Calculated properties

B1 lithium chloride (+2% axial strain along [111] at fixed cross-section) was studied in r2SCAN, where its mean nearest-neighbor separation equals 2.576 Å, its shortest bond length from Cl to its first coordination sphere equals 2.576 Å and its distance from chlorine to the furthest atom in its first coordination sphere equals 2.576 Å.